First-principles data

## FeTaO$_{2}$Se$_{2}$ (space group P2/m, No. 10), -0.75% uniaxial strain along [001]
PET-OMat-S (machine-learned potential) results
mean atomic volume: 17 Å3/atom

## Ca$_{2}$TiCrO$_{6}$ (space group P4/mmm, No. 123)
PBE results
formation enthalpy: -2.7 eV per atom

## ZrTaAlC (space group P$\bar{3}$m1, No. 164)
MACE-MPA-0 (machine-learned potential) results
mean atomic volume: 16 Å3/atom

## Sn2PbSi5 (space group Pm), +2.4% biaxial strain in the (001) plane
SevenNet-0 (machine-learned potential) results
mean atomic volume: 27 Å3/atom

## caesium silver antimony chloride double perovskite, -1.5% biaxial strain in the (001) plane
PET-OMat-S (machine-learned potential) results
E$_{strain}$: 1.416 meV/atom
mean in-plane stress σ$_{∥}$ (positive = tensile): -0.524 GPa

## PbSi$_{3}$C$_{4}$ (space group Pmm2, No. 25), on the lattice of SnSi3C4
PBE0 results
calculated energy band gap: 2.2 eV

## Li2TaNbO6 (space group P4/m)
SCAN results
calculated smallest direct gap: 2.718 eV

## Sn$_{4}$S$_{5}$Se$_{3}$ (space group P3m1, No. 156), +1% biaxial strain in the (0001) plane
PET-OMat-S+D3(BJ) (machine-learned potential) results
E$_{strain}$: 1.904 meV/atom
mean in-plane stress σ$_{∥}$ (positive = tensile): 1.298 GPa